Q: What does PBE0-D4//rev-vdW-DF2 give for gaseous Zn2Cl4 in the saturated vapor over solid ZnCl2 (layered form in space group P42/nmc, primitive cell containing 2 formula units) (remark: the same calculation in rev-vdW-DF2 missed its lab check on differences between like compounds; melting and decomposition are ignored)?
A: The mole fraction in the saturated vapor at a total pressure of 1 Torr is 0.0077.

Task: estimate the rev-vdW-DF2 result for gaseous Rh4F20 in the saturated vapor over solid Rh4F20 (molecular solid crystallizing in P21/c, primitive cell containing 2 formula units) (remark: this method missed its lab check on differences between like compounds; melting and decomposition are ignored; the crystal's vibrations may need more k-points; a free molecule has an imaginary mode; a free molecule's electronic state is unsure; this functional's sublimation energies depend on the pseudopotentials).
Answer: mole fraction in the saturated vapor at a total pressure of 1 Torr 1

Task: estimate the r2SCAN-D4//rev-vdW-DF2 result for gaseous Ru3(CO)12 in the saturated vapor over solid Ru3(CO)12 (molecular solid crystallizing in P21/c, primitive cell containing 4 formula units) (remark: the same calculation in rev-vdW-DF2 missed its lab check on differences between like compounds; melting and decomposition are ignored; this method overstates metal-organics' vapor pressures, on average over tenfold).
Answer: mole fraction in the saturated vapor at a total pressure of 1 Torr 1

Q: What does r2SCAN-D4//rev-vdW-DF2 give for gaseous GaC3Cl2H9OSi in the saturated vapor over solid Ga2(OSiMe3)2Cl4 (molecular crystal, space group P21/c, 2 formula units per primitive cell, hypothetical packing copied from the Al analogue) (remark: the same calculation in rev-vdW-DF2 missed its lab check on differences between like compounds; melting and decomposition are ignored; this method overstates metal-organics' vapor pressures, on average over tenfold)?
A: The mole fraction in the saturated vapor at a total pressure of 1 Torr is 3.5e-13.

Q: What does r2SCAN-D4//rev-vdW-DF2 give for gaseous Ti2(OiPr)4Cl4 in the saturated vapor over solid Ti2(OiPr)4Cl4 (molecular solid crystallizing in P21/c, primitive cell containing 2 formula units) (remark: the same calculation in rev-vdW-DF2 missed its lab check on differences between like compounds; melting and decomposition are ignored; this method overstates metal-organics' vapor pressures, on average over tenfold; a very soft mode may overstate the entropy and pressure)?
A: The mole fraction in the saturated vapor at a total pressure of 1 Torr is 2.5e-05.

Task: estimate the rev-vdW-DF2 result for gaseous Ta2I10 in the saturated vapor over solid Ta2I10 (hypothetical P-1 molecular crystal with the packing of its Nb counterpart, primitive cell with Z = 1) (remark: this method missed its lab check on differences between like compounds; melting and decomposition are ignored; the crystal's vibrations may need more k-points; this functional's sublimation energies depend on the pseudopotentials).
Answer: mole fraction in the saturated vapor at a total pressure of 1 Torr 3.1e-06

Task: estimate the PBE0-D4//rev-vdW-DF2 result for gaseous WCl5 in the saturated vapor over solid W2Cl10 (hypothetical P-1 molecular crystal with the packing of its Mo counterpart, primitive cell with Z = 1) (remark: the same calculation in rev-vdW-DF2 missed its lab check on differences between like compounds; melting and decomposition are ignored; the crystal's vibrations may need more k-points; the crystal's electronic state is unsure).
Answer: mole fraction in the saturated vapor at a total pressure of 1 Torr 1

Q: What does rev-vdW-DF2 give for gaseous Mg2(dmamp)2(acac)2 in the saturated vapor over solid Mg2(dmamp)2(acac)2 (molecular solid crystallizing in P-1, primitive cell containing 1 formula unit) (remark: this method missed its lab check on differences between like compounds; melting and decomposition are ignored; this method overstates metal-organics' vapor pressures, on average over tenfold; this functional's sublimation energies depend on the pseudopotentials)?
A: The mole fraction in the saturated vapor at a total pressure of 1 Torr is 1.

Task: estimate the r2SCAN-D4//rev-vdW-DF2 result for gaseous ZnC12H24N2S4 in the saturated vapor over solid Zn2(C6H12NS2)4 (C6H12NS2 has SMILES CCN(C(=S)[S-])C(C)C) (molecular crystal, space group P21/c, 2 formula units per primitive cell) (remark: the same calculation in rev-vdW-DF2 missed its lab check on differences between like compounds; melting and decomposition are ignored; this method overstates metal-organics' vapor pressures, on average over tenfold).
Answer: mole fraction in the saturated vapor at a total pressure of 1 Torr 1

Task: estimate the r2SCAN-D4//rev-vdW-DF2 result for gaseous Ti2(C6H15NSi)2(NMe2)4 in the saturated vapor over solid Ti2(C6H15NSi)2(NMe2)4 (C6H15NSi has SMILES CC(C)(C)[Si](C)(C)[N-2]) (molecular solid crystallizing in P21/c, primitive cell containing 2 formula units) (remark: the same calculation in rev-vdW-DF2 missed its lab check on differences between like compounds; melting and decomposition are ignored; this method overstates metal-organics' vapor pressures, on average over tenfold).
Answer: mole fraction in the saturated vapor at a total pressure of 1 Torr 1

Task: estimate the PBE0-D4//rev-vdW-DF2 result for gaseous Ti2(C6H18N4Si)2(NMe2)4 in the saturated vapor over solid Ti2(C6H18N4Si)2(NMe2)4 (C6H18N4Si has SMILES CN(C)[Si]([N-2])(N(C)C)N(C)C) (molecular solid crystallizing in P-1, primitive cell containing 1 formula unit) (remark: the same calculation in rev-vdW-DF2 missed its lab check on differences between like compounds; melting and decomposition are ignored; this method overstates metal-organics' vapor pressures, on average over tenfold).
Answer: mole fraction in the saturated vapor at a total pressure of 1 Torr 1

Q: What does r2SCAN-D4//rev-vdW-DF2 give for gaseous Rh2(C11H19N2)4 in the saturated vapor over solid Rh2(C11H19N2)4 (C11H19N2 has SMILES CC(C)(C)c1cc(C(C)(C)C)[n-]n1) (molecular solid crystallizing in C2/c, primitive cell containing 2 formula units) (remark: the same calculation in rev-vdW-DF2 missed its lab check on differences between like compounds; melting and decomposition are ignored; this method overstates metal-organics' vapor pressures, on average over tenfold)?
A: The mole fraction in the saturated vapor at a total pressure of 1 Torr is 1.

Task: estimate the r2SCAN+rVV10//rev-vdW-DF2 result for gaseous HfC8H24N4 in the saturated vapor over solid Hf2(NMe2)8 (molecular solid crystallizing in C2/c, primitive cell containing 2 formula units) (remark: the same calculation in rev-vdW-DF2 missed its lab check on differences between like compounds; melting and decomposition are ignored; a very soft mode may overstate the entropy and pressure).
Answer: mole fraction in the saturated vapor at a total pressure of 1 Torr 1

Task: estimate the PBE0-D4//rev-vdW-DF2 result for gaseous Ta2Br10 in the saturated vapor over solid Ta2Br10 (molecular solid crystallizing in C2/m, primitive cell containing 3 formula units) (remark: the same calculation in rev-vdW-DF2 missed its lab check on differences between like compounds; melting and decomposition are ignored).
Answer: mole fraction in the saturated vapor at a total pressure of 1 Torr 1.2e-05

Task: estimate the rev-vdW-DF2 result for gaseous GaC3H7S2 in the saturated vapor over solid Ga2(C2H4S2)2(Me)2 (C2H4S2 has SMILES [S-]CC[S-]) (molecular solid crystallizing in P-1, primitive cell containing 1 formula unit) (remark: this method missed its lab check on differences between like compounds; melting and decomposition are ignored; this method overstates metal-organics' vapor pressures, on average over tenfold; a free molecule has an imaginary mode; this functional's sublimation energies depend on the pseudopotentials).
Answer: mole fraction in the saturated vapor at a total pressure of 1 Torr 0.37

Task: estimate the PBE0-D4//rev-vdW-DF2 result for gaseous Al2C12H38N4 in the saturated vapor over solid Al(tmeda)H3 (chain-type crystal, SG P21/c, 4 f.u./primitive cell) (remark: the same calculation in rev-vdW-DF2 missed its lab check on differences between like compounds; melting and decomposition are ignored; this method overstates metal-organics' vapor pressures, on average over tenfold).
Answer: mole fraction in the saturated vapor at a total pressure of 1 Torr 4.8e-05

Q: What does r2SCAN-D4//rev-vdW-DF2 give for gaseous ZrCl4 in the saturated vapor over solid ZrCl4 (chain-type crystal, SG P2/c, 2 f.u./primitive cell) (remark: the same calculation in rev-vdW-DF2 missed its lab check on differences between like compounds; melting and decomposition are ignored)?
A: The mole fraction in the saturated vapor at a total pressure of 1 Torr is 1.

Task: estimate the PBE0-D4//rev-vdW-DF2 result for gaseous MoOF4 in the saturated vapor over solid MoOF4 (chain-type crystal, SG P21/c, 8 f.u./primitive cell) (remark: the same calculation in rev-vdW-DF2 missed its lab check on differences between like compounds; melting and decomposition are ignored).
Answer: mole fraction in the saturated vapor at a total pressure of 1 Torr 1

Task: estimate the r2SCAN-D4//rev-vdW-DF2 result for gaseous AlCl3 in the saturated vapor over solid AlCl3 (layered form in space group C2/m, primitive cell containing 2 formula units) (remark: the same calculation in rev-vdW-DF2 missed its lab check on differences between like compounds; melting and decomposition are ignored).
Answer: mole fraction in the saturated vapor at a total pressure of 1 Torr 0.00011

Q: What does PBE0-D4//rev-vdW-DF2 give for gaseous In2(C7H10F6NO2)2(Me)4 in the saturated vapor over solid In2(C7H10F6NO2)2(Me)4 (C7H10F6NO2 has SMILES COCCNCC([O-])(C(F)(F)F)C(F)(F)F) (molecular solid crystallizing in P21/c, primitive cell containing 2 formula units) (remark: the same calculation in rev-vdW-DF2 missed its lab check on differences between like compounds; melting and decomposition are ignored; this method overstates metal-organics' vapor pressures, on average over tenfold)?
A: The mole fraction in the saturated vapor at a total pressure of 1 Torr is 0.077.

Q: What does PBE0-D4//rev-vdW-DF2 give for gaseous Mo2Cl10 in the saturated vapor over solid Mo2Cl10 (molecular crystal, space group C2/m, 3 formula units per primitive cell) (remark: the same calculation in rev-vdW-DF2 missed its lab check on differences between like compounds; melting and decomposition are ignored; the crystal's vibrations may need more k-points; the crystal's electronic state is unsure)?
A: The mole fraction in the saturated vapor at a total pressure of 1 Torr is 2.7e-05.

Task: estimate the rev-vdW-DF2 result for gaseous V2F6O2 in the saturated vapor over solid VOF3 (layered form in space group P21/c, primitive cell containing 4 formula units) (remark: this method missed its lab check on differences between like compounds; melting and decomposition are ignored; the volume may be wrong, to judge by measurements; this functional's sublimation energies depend on the pseudopotentials).
Answer: mole fraction in the saturated vapor at a total pressure of 1 Torr 8.7e-11

Q: What does PBE0-D4//rev-vdW-DF2 give for gaseous Y2(C4H14NSi2)6 in the saturated vapor over solid Y2(C4H14NSi2)6 (C4H14NSi2 has SMILES C[SiH](C)[N-][SiH](C)C) (molecular solid crystallizing in P-1, primitive cell containing 2 formula units) (remark: the same calculation in rev-vdW-DF2 missed its lab check on differences between like compounds; melting and decomposition are ignored; this method overstates metal-organics' vapor pressures, on average over tenfold)?
A: The mole fraction in the saturated vapor at a total pressure of 1 Torr is 4.3e-05.

Task: estimate the PBE0-D4//rev-vdW-DF2 result for gaseous Cu4(C3H9O3P)4(O2CCF3)4 in the saturated vapor over solid Cu4(C3H9O3P)4(O2CCF3)4 (C3H9O3P has SMILES COP(OC)OC) (ordered representation of a disordered molecular crystal, in space group P-1, primitive cell containing 2 formula units) (remark: the same calculation in rev-vdW-DF2 missed its lab check on differences between like compounds; melting and decomposition are ignored; this method overstates metal-organics' vapor pressures, on average over tenfold; a very soft mode may overstate the entropy and pressure).
Answer: mole fraction in the saturated vapor at a total pressure of 1 Torr 0.014

Q: What does PBE0-D4//rev-vdW-DF2 give for gaseous Ga2(C2H7N2)2(Me)4 in the saturated vapor over solid Ga2(C2H7N2)2(Me)4 (C2H7N2 has SMILES CN(C)[NH-]) (molecular solid crystallizing in P-1, primitive cell containing 1 formula unit) (remark: the same calculation in rev-vdW-DF2 missed its lab check on differences between like compounds; melting and decomposition are ignored; this method overstates metal-organics' vapor pressures, on average over tenfold)?
A: The mole fraction in the saturated vapor at a total pressure of 1 Torr is 1.

Q: What does r2SCAN+rVV10//rev-vdW-DF2 give for gaseous GaC7H17O2 in the saturated vapor over solid Ga2(mmp)2(Me)4 (hypothetical P21/c molecular crystal with 2 formula units in the primitive cell, packing taken from the In analog) (remark: the same calculation in rev-vdW-DF2 missed its lab check on differences between like compounds; melting and decomposition are ignored)?
A: The mole fraction in the saturated vapor at a total pressure of 1 Torr is 0.0036.

Task: estimate the r2SCAN-D4//rev-vdW-DF2 result for gaseous W4Cl16S4 in the saturated vapor over solid W4Cl16S4 (molecular solid crystallizing in P21/c, primitive cell containing 2 formula units) (remark: the same calculation in rev-vdW-DF2 missed its lab check on differences between like compounds; melting and decomposition are ignored).
Answer: mole fraction in the saturated vapor at a total pressure of 1 Torr 2.2e-19

Q: What does rev-vdW-DF2 give for gaseous AlC4H12N in the saturated vapor over solid Al2(NEt2)2H4 (molecular crystal, space group P21/c, 2 formula units per primitive cell) (remark: this method missed its lab check on differences between like compounds; melting and decomposition are ignored; this method overstates metal-organics' vapor pressures, on average over tenfold; a very soft mode may overstate the entropy and pressure; this functional's sublimation energies depend on the pseudopotentials)?
A: The mole fraction in the saturated vapor at a total pressure of 1 Torr is 3.6e-09.

Q: What does r2SCAN-D4//rev-vdW-DF2 give for gaseous Ga2Br6 in the saturated vapor over solid Ga2Br6 (molecular solid crystallizing in P21/c, primitive cell containing 2 formula units) (remark: the same calculation in rev-vdW-DF2 missed its lab check on differences between like compounds; melting and decomposition are ignored; a very soft mode may overstate the entropy and pressure)?
A: The mole fraction in the saturated vapor at a total pressure of 1 Torr is 0.98.

Task: estimate the r2SCAN+rVV10//rev-vdW-DF2 result for gaseous In2(OtBu)6 in the saturated vapor over solid In2(OtBu)6 (molecular crystal, space group P-1, 1 formula unit per primitive cell, an ordered model of a disordered crystal) (remark: the same calculation in rev-vdW-DF2 missed its lab check on differences between like compounds; melting and decomposition are ignored; a very soft mode may overstate the entropy and pressure).
Answer: mole fraction in the saturated vapor at a total pressure of 1 Torr 1